Calculated properties

LAK gives an isolated sheet of rhombohedral ScSbSeTe2 (R3m) (1 layer thick) (remark: doubtful) an EA of 3.93 eV.